Compound, Symmetry, Case, experiment, Functional, Remark, Result
hexagonal bismuth scandium aluminum oxide (Bi₂ScAlO₆), "P6̄m2, no. 187", -, -, AM05, -, E_f -2.18 eV/atom
trigonal Zn₈S₇Te, "P3m1, no. 156", +1.2% uniaxial deformation along [112̄0], -, PBEsol, -, cell volume per atom 20.3 Å³/atom
rhombohedral MgMn₅O₇F, "R3m, no. 160", -, -, PBE+U, -, cell volume per atom 11.9 Å³/atom
orthorhombic CrB, -, -, -, PBEsol, -, density of states N(E) averaged over approximately E_F ± 0.2 eV 0.669 states/eV per atom; mean Fermi velocity ⟨v_F⟩ 3.396 10⁵ m/s
rhombohedral scandium indium gallium oxide (ScIn₂GaO₆), "R3̄, no. 148", "R3̄ ordering, 0% unlike pairs", -, PBE, -, ρ_calc 6.028 g/cm^3; mean nearest-neighbor separation 2.054 angstrom; lattice parameter a 5.392 angstrom; lattice parameter c 28.90 angstrom
orthorhombic yttrium scandium aluminum nitride (Y₂ScAlN₄), "Pmm2, no. 25", -, -, WC, -, computed smallest valence-to-conduction band gap at the same k-point 1.317 eV
InAlSb2, I-42d, "+3% biaxial strain in the (001) plane, other dimensions held", -, PBE+D4, -, strain-induced change in total energy 17.85 meV per atom; ⟨σ_∥⟩ (tension positive) 2.764 GPa
tetragonal lead hafnium zirconium oxide (Pb₂HfZrO₆), "P4mm, no. 99", ε_biax = -1.6% in the (110) plane, -, PBEsol, -, strain-induced change in total energy 7.408 meV per atom; ⟨σ_∥⟩ (tension positive) -5.144 GPa
tetragonal scandium zirconium nickel silicide (Sc₂Zr₂Ni₄Si₇), "I4/mmm, no. 139", -, -, PBE, -, lattice parameter a 12.99 angstrom; lattice parameter c 5.100 angstrom
wurtzite ZnTe, "P6₃mc, no. 186", -, "ZnTe (zincblende, F-43m): bulk modulus = 51 GPa", PBEsol, -, bulk modulus K 50 GPa
HfZrTi2Si8, Cm, +1.6% biaxial strain in the (001) plane, -, PBE, -, lattice parameter a 7.348 angstrom; cell length b 7.363 angstrom; lattice parameter c 7.249 angstrom; ρ_calc 5.166 g/cm^3; mean nearest-neighbor separation 2.570 angstrom; minimum distance from Si to its nearest neighbors 2.430 angstrom
MnCo2Pd, P4mm, -, -, PBE, -, E_f 0.01 eV/atom
trigonal indium aluminum gallium phosphide (In₃AlGa₂P₆), "P31m, no. 157", ε_biax = +2% in the (0001) plane, -, PET-OMat-S (machine-learned potential), -, strain-induced change in total energy 8.445 meV per atom; ⟨σ_∥⟩ (tension positive) 2.770 GPa
orthorhombic niobium tungsten oxide (NbWO₄), "Cmmm, no. 65", -0.8% uniaxial deformation along [100], -, PBE, -, lattice parameter a 6.982 angstrom; cell length b 7.098 angstrom; lattice parameter c 2.808 angstrom; ρ_calc 8.133 g/cm^3; mean nearest-neighbor separation 2.005 angstrom; minimum distance from Nb to its nearest neighbors 2.047 angstrom
Ge, -, -, "bulk modulus = 77 GPa (diamond structure, single crystal)", PBE, -, bulk modulus K 59 GPa
monoclinic gallium aluminum oxide (GaAlO₃), "Cm, no. 8", -, -, PBEsol, -, minimum distance from O to its nearest neighbors 1.776 angstrom; longest O bond length in the first coordination shell 2.046 angstrom
rhombohedral zirconium vanadium carbide (ZrVC₂), "R3̄m, no. 166", -3.6% uniaxial deformation along [112̄0], -, PET-OMAD-S (machine-learned potential), -, strain-induced change in total energy 18.12 meV per atom; σ_uniaxial (tensile > 0) -15.44 GPa
rhombohedral barium nickel selenide (BaNiSe₂), "R3̄m, no. 166", ε_biax = +2% in the (0001) plane, -, PBEsol, -, net magnetic moment μ 0.00 μB/atom
trigonal tin lead silicide (SnPbSi), "P3m1, no. 156", -, -, PBE, -, E_f 0.35 eV/atom
tetragonal iron nickel nitride (FeNiN), "P4/mmm, no. 123", "ε_biax = +1.5% in the (001) plane, all other strains zero", -, r2SCAN, -, net magnetic moment μ 0.98 μB/atom
Ta5W2C7, R-3m, +0.75% biaxial strain in the (0001) plane, -, PET-OMat-S (machine-learned potential), -, strain-induced change in total energy 1.875 meV per atom; ⟨σ_∥⟩ (tension positive) 3.760 GPa
cubic SrTiO₃, "Pm3̄m, no. 221", -, formation enthalpy = -398.9 kcal/mol, RPBE, doubtful: it includes the strain energy of another functional's geometry, E_f -2.94 eV/atom
hexagonal Ag₄C₂N₃F₃, "P6̄2m, no. 189", -, -, PET-MAD-S 1.6 (machine-learned potential), doubtful: it includes the strain energy of another functional's geometry, E_f 0.35 eV/atom
orthorhombic titanium niobium germanide (TiNbGe₄), "F222, no. 22", -, -, r2SCAN, -, lattice parameter a 5.025 angstrom; cell length b 8.684 angstrom; lattice parameter c 8.812 angstrom; ρ_calc 7.450 g/cm^3; mean nearest-neighbor separation 2.628 angstrom
trigonal GaAlPAs, "P3m1, no. 156", ε_biax = -1% in the (0001) plane, -, HSE06@PBE, -, computed bandgap 1.77 eV
tetragonal barium zirconium lead oxide (Ba₂ZrPbO₆), "I4/m, no. 87", -, -, r2SCAN, -, computed smallest valence-to-conduction band gap at the same k-point 2.702 eV
orthorhombic SnGeO₄, "Cmmm, no. 65", ε_biax = +1.5% in the (001) plane, -, PBEsol, -, computed bandgap 0.79 eV
orthorhombic tantalum tungsten sulfide (TaW₃S₈), "Pmm2, no. 25", ε_biax = -1% in the (010) plane, -, r2SCAN+D3(BJ), -, longest S bond length in the first coordination shell 2.441 angstrom; out-of-plane strain ε_⊥ for the (010) orientation 0.306 %
monoclinic gallium aluminum phosphide (GaAlP₂), "Cm, no. 8", -, -, PBEsol, -, P-site bond length averaged over the 4 nearest neighbours 2.362 angstrom
LiCu3O8, Amm2, -, -, PBEsol, without LO-TO splitting, highest-frequency Γ mode without LO–TO splitting 828 cm-1
orthorhombic TaWCN, "Pmm2, no. 25", "uniaxial strain ∥ [001]: +3%, transverse dimensions constant", -, PET-OMat-S (machine-learned potential), -, strain-induced change in total energy 18.72 meV per atom; σ_uniaxial (tensile > 0) 18.02 GPa
rhombohedral InBPSb, "R3m, no. 160", -, -, r2SCAN, without LO-TO splitting, highest-frequency Γ mode without LO–TO splitting 681 cm-1